First-principles data

RPBE ΔSCF on r²SCAN+rVV10 geometries predicts that a surface Ir atom (bonded to 9 Ir, and to Hf of the adsorbate; level with the adsorbate-free surface's top heavy atom) beside intact adsorbed HfI4 on clean Ir(111) (surface coverage 0.98 nm⁻²) (remark: its lab check passed, but had no case like this; partly dissociated, with a bond stretched by over 18%; at best metastable, as a reacted form is lower) has a core-level Ir 4f7/2 binding energy (from the Fermi level, calibrated to one measured line) of 60.51 eV and a core-level Ir 4f7/2 binding-energy shift (relative to the substrate's own line) of -0.30 eV.
rev-vdW-DF2 gives the band of the bend of SiH bonded to Cl and two Ge (mixed with the wag of SiH2 bonded to two Ge; the lower in wavenumber of 2 such; one mode per cell) at the reacting site before the step Cl* + H* → HCl(g) (with both atoms from the first of two neighbouring top atoms that aren't dimerised (SiH-Cl and SiH-H); each site atom also has an outer H) on otherwise H-covered Ge(001)-2×1, with its top layer of Si (2.6 nm² per periodic cell) a harmonic wavenumber of 621 cm-1.